Calculated properties

Calculations on cyclo[C(CHC)CCCHCH]_ad → CCHCHC(C)CHC_ad on the (211) surface of Rh with harmonic transition-state theory on rev-vdW-DF2 (remark: this method missed its lab check on barriers) yield a 200 °C forward rate constant, log10(k/s⁻¹) of 8.5, a 300 °C forward rate constant, log10(k/s⁻¹) of 9.3, a 400 °C forward rate constant, log10(k/s⁻¹) of 9.9 and a log10 kb(300 °C) in s⁻¹, backward reaction of 5.9.
With harmonic transition-state theory on r²SCAN+rVV10//rev-vdW-DF2, we obtain for the surface reaction CH2CC(ads) + O(ads) → CHCC(ads) + OH(ads) on Ir(211) (remark: the same calculation in rev-vdW-DF2 missed its lab check on barriers) a 200 °C forward rate constant per site at unit coverages, log10(k/s⁻¹) of -8.7, a 300 °C forward rate constant per site at unit coverages, log10(k/s⁻¹) of -4.9, a 400 °C forward rate constant per site at unit coverages, log10(k/s⁻¹) of -2.1 and a base-10 logarithm of the per-site reverse rate constant in s⁻¹ at 300 °C and unit coverages of -0.8.
Calculations on the reaction PH3* → PH2* + H* on Al/Ni-terminated NiAl(110) with harmonic transition-state theory on r²SCAN+rVV10//rev-vdW-DF2 (remark: the same calculation in rev-vdW-DF2 missed its lab check on barriers) yield a 200 °C forward rate constant, log10(k/s⁻¹) of 11.3, a 300 °C forward rate constant, log10(k/s⁻¹) of 11.5, a 400 °C forward rate constant, log10(k/s⁻¹) of 11.6, a base-10 logarithm of the per-site reverse rate constant in s⁻¹ at 300 °C and unit coverages of 7.1 and a log10 of the reaction probability per gas-surface collision at 300 °C of 0.0.
With harmonic transition-state theory on r²SCAN+rVV10//rev-vdW-DF2, we obtain for the SiCl3I* → SiCl3* + I* step on the Ni-terminated δ-Ni2Si(100) slab (axes b < a < c) (remark: the same calculation in rev-vdW-DF2 missed its lab check on barriers) a 200 °C forward rate constant, log10(k/s⁻¹) of 7.0, a 300 °C forward rate constant, log10(k/s⁻¹) of 8.1, a 400 °C forward rate constant, log10(k/s⁻¹) of 8.8, a base-10 logarithm of the per-site reverse rate constant in s⁻¹ at 300 °C and unit coverages of -7.3 and a log10 of the reaction probability per gas-surface collision at 300 °C of 0.0.
With harmonic transition-state theory on optB88-vdW//rev-vdW-DF2, we obtain for the reaction Ru(chd)(CO)3* → Ru(chd)(CO)2* + CO* on Ru(0001) precovered with 7.5 H per nm² (1.59 nm² cell, chd: 1,3-cyclohexadiene) (remark: the same calculation in rev-vdW-DF2 missed its lab check on clean surfaces' barriers; may be too fast, as any rise to the separated fragments isn't counted) a 200 °C forward rate constant, log10(k/s⁻¹) of 12.6, a 300 °C forward rate constant, log10(k/s⁻¹) of 12.7, a 400 °C forward rate constant, log10(k/s⁻¹) of 12.8 and a log10 of the probability of reaction per impinging gas molecule at 300 °C, provided the layer does not block it of 0.0.
With harmonic transition-state theory on RPBE//rev-vdW-DF2, we obtain for the reaction HMe-amd* → Me-amd* + H* on Ni(111) (HMe-amd: N,N'-dimethylacetamidine, Me-amd: N,N'-dimethylacetamidinate) (remark: the reactant is unbound in this method, so this means little) a 200 °C forward rate constant, log10(k/s⁻¹) of 13.0, a 300 °C forward rate constant, log10(k/s⁻¹) of 13.1 and a 400 °C forward rate constant, log10(k/s⁻¹) of 13.1.
Calculations on the elementary step CH3N* → CH2N* + H* at the Al/Rh-terminated (110) surface of RhAl with harmonic transition-state theory on rev-vdW-DF2 (remark: this method missed its lab check on barriers) yield a 200 °C forward rate constant, log10(k/s⁻¹) of 4.8, a 300 °C forward rate constant, log10(k/s⁻¹) of 6.1, a 400 °C forward rate constant, log10(k/s⁻¹) of 7.1 and a base-10 logarithm of the per-site reverse rate constant in s⁻¹ at 300 °C and unit coverages of 5.5.
With harmonic transition-state theory on optB88-vdW//rev-vdW-DF2, we obtain for the reaction SiI2CH2CHCH2* → CH2CHCH2* + SiI2* on Co/Si-terminated CoSi(100) (remark: the same calculation in rev-vdW-DF2 missed its lab check on barriers; a pose with a barely broken bond is lower; close to its periodic image, so may depend on the cell's size) a 200 °C forward rate constant, log10(k/s⁻¹) of 4.6, a 300 °C forward rate constant, log10(k/s⁻¹) of 6.1 and a 400 °C forward rate constant, log10(k/s⁻¹) of 7.1.